Calculated properties

* aqueous conversion of [InBr2(H2O)4]⁺ (octahedral, singlet) to [InBr2(H2O)5]⁺ (pentagonal bipyramidal, singlet), liquid water as the balancing species: ωB97M-V/SMD//B3LYP-D4 with no outer waters (remark: not checked against measurements) ΔG°(25 °C) 24.2 kJ/mol
* aqueous conversion of [CrO3(H3PO4)] (tetrahedral, singlet, ligand bound by 1 phosphoryl O, protonated at phosphoryl O ×3) to [CrO2(H2PO4)(OH)] (tetrahedral, singlet, ligand bound by 1 phosphoryl O, protonated at phosphoryl O ×2), balanced by liquid water; ligand, in any protonation state: phosphate: LC-ωPBE-D3(BJ)/SMD//B3LYP-D4 with no outer waters (remark: not checked against measurements) ΔG°(25 °C) 8.3 kJ/mol
* the aqueous conversion of [La(NO3)(OH)(H2O)6]⁺ (distorted dodecahedral, singlet, ligand bound by 1 O) to [La(NO3)(OH)(H2O)5]⁺ (dodecahedral, singlet, ligand bound by 2 O), balanced by liquid water; ligand, in any protonation state: nitrate: r2SCAN-D4/SMD//B3LYP-D4 with no outer waters (remark: not checked against measurements) ΔG°(25 °C) -10.5 kJ/mol
* aqueous conversion of [La(SO4)2(H2O)7]⁻ (capped square antiprismatic, singlet, ligand bound by 2 sulfuryl O) to [La(SO4)2(H2O)5]⁻ (capped trigonal prismatic, singlet, ligand bound by 2 sulfuryl O), balanced by liquid water; ligand, in any protonation state: sulfate: r2SCAN-D4/SMD//B3LYP-D4 with no outer waters (remark: not checked against measurements) ΔG°(25 °C) 0.2 kJ/mol
* aqueous conversion of [Hf(C2H3O2)2(H2O)4]²⁺ (dodecahedral, singlet, ligand bound by 4 carboxyl O) to [Hf(C2H3O2)(C2H4O2)(OH)(H2O)5]²⁺ (square antiprismatic, singlet, ligand bound by 2 carboxyl O, protonated at carboxyl O), balanced by liquid water; ligand, in any protonation state: acetate: ωB97M-V/SMD//B3LYP-D4 with no outer waters (remark: not checked against measurements) ΔG°(25 °C) 28.0 kJ/mol
* aqueous conversion of [Ce(C2H3O2)2(H2O)6]²⁺ (bicapped square antiprismatic, singlet, ligand bound by 4 carboxyl O) to [Ce(C2H3O2)2(H2O)6]²⁺ (dodecahedral, singlet, ligand bound by 2 carboxyl O), ligand, in any protonation state: acetate: LC-ωPBE-D3(BJ)/SMD//B3LYP-D4 with no outer waters (remark: not checked against measurements) ΔG°(25 °C) -2.5 kJ/mol
* the aqueous conversion of [AsO3(H3SiO4)]²⁻ (tetrahedral, singlet, ligand bound by 1 O, protonated at O ×3) to [AsO2(H2SiO4)(OH)]²⁻ (tetrahedral, singlet, ligand bound by 1 O, protonated at O ×2), balanced by liquid water; ligand, in any protonation state: silicate: PBE0-D3(BJ)/SMD//B3LYP-D4 with no outer waters (remark: not checked against measurements) ΔG°(25 °C) -1.5 kJ/mol
* aqueous conversion of [Zr(C2O4)2(OH)(H2O)3]⁻ (dodecahedral, singlet, ligand bound by 4 carboxyl O) to [Zr(C2O4)2(OH)(H2O)2]⁻ (pentagonal bipyramidal, singlet, ligand bound by 4 carboxyl O), balanced by liquid water; ligand, in any protonation state: oxalate: ωB97M-V/SMD//B3LYP-D4 with no outer waters (remark: not checked against measurements) ΔG°(25 °C) -13.2 kJ/mol
* aqueous conversion of [Fe(C5H7O2)(OH)(H2O)2] (distorted trigonal bipyramidal, quintet, ligand bound by 2 carbonyl O) to [Fe(C5H7O2)(OH)(H2O)] (tetrahedral, quintet, ligand bound by 2 carbonyl O), balanced by liquid water; ligand, in any protonation state: acetylacetonate: PBE0-D3(BJ)/SMD//B3LYP-D4 with no outer waters (remark: not checked against measurements) ΔG°(25 °C) -3.1 kJ/mol
* aqueous conversion of [LaF4(OH)(H2O)2]²⁻ (capped trigonal prismatic, singlet) to [LaF4(OH)(H2O)]²⁻ (octahedral, singlet), liquid water as the balancing species: ωB97M-V/SMD//B3LYP-D4 with 12 explicit outer waters and a learned potential's vibrations (remark: not checked against measurements; unsure by about 10 kJ/mol) ΔG°(25 °C) 12.0 kJ/mol
* aqueous conversion of [Mn(C2H7O7P2)(H2O)4]⁺ (octahedral, sextet, ligand bound by 2 phosphoryl O, protonated at alcohol O and phosphoryl O ×3) to [Mn(C2H7O7P2)(H2O)3]⁺ (octahedral, sextet, ligand bound by 1 alcohol OH and 2 phosphoryl O, protonated at coordinated alcohol O and phosphoryl O ×3), balanced by liquid water; ligand, in any protonation state: 1-hydroxyethane-1,1-diphosphonate: PBE0-D3(BJ)/SMD//B3LYP-D4 with no outer waters (remark: not checked against measurements) ΔG°(25 °C) 6.7 kJ/mol
* the aqueous conversion of [Ce(C6H8N3O2)(H2O)7]²⁺ (tricapped trigonal prismatic, doublet, ligand bound by 1 amine N and 1 carboxyl O, protonated at ring N) to [Ce(C6H8N3O2)(H2O)5]²⁺ (square antiprismatic, doublet, ligand bound by 1 amine N, 1 carboxyl O and 1 ring N, protonated at ring N), balanced by liquid water; ligand, in any protonation state: L-histidinate: PBE0-D3(BJ)/SMD//B3LYP-D4 with no outer waters (remark: not checked against measurements) ΔG°(25 °C) -13.0 kJ/mol
* aqueous conversion of [CeF3(OH)(H2O)3] (pentagonal bipyramidal, singlet) to [CeF3(OH)(H2O)] (trigonal bipyramidal, singlet), liquid water as the balancing species: r2SCAN-D4/SMD//B3LYP-D4 with no outer waters (remark: not checked against measurements) ΔG°(25 °C) 10.8 kJ/mol
* aqueous conversion of [Ge(H2PO4)(OH)(H2O)] (trigonal pyramidal, singlet, ligand bound by 1 phosphoryl O, protonated at phosphoryl O ×2) to [Ge(H2PO4)(OH)(H2O)2] (seesaw, singlet, ligand bound by 1 phosphoryl O, protonated at phosphoryl O ×2), balanced by liquid water; ligand, in any protonation state: phosphate: r2SCAN-D4/SMD//B3LYP-D4 with no outer waters (remark: not checked against measurements) ΔG°(25 °C) 15.1 kJ/mol
* aqueous conversion of [Cd(C2H7NO)(OH)(H2O)4]⁺ (octahedral, singlet, ligand bound by 1 amine N, protonated at alcohol O) to [Cd(C2H7NO)(OH)(H2O)2]⁺ (trigonal bipyramidal, singlet, ligand bound by 1 alcohol OH and 1 amine N, protonated at coordinated alcohol O), balanced by liquid water; ligand, in any protonation state: ethanolamine: ωB97M-V/SMD//B3LYP-D4 with 12 explicit outer waters and a learned potential's vibrations (remark: not checked against measurements; unsure by about 10 kJ/mol) ΔG°(25 °C) 13.0 kJ/mol
* aqueous conversion of [TiCl3(OH)2(H2O)]²⁻ (distorted octahedral, doublet) to [TiCl3(OH)2]²⁻ (trigonal bipyramidal, doublet), liquid water as the balancing species: r2SCAN-D4/SMD//B3LYP-D4 with no outer waters (remark: not checked against measurements) ΔG°(25 °C) -8.8 kJ/mol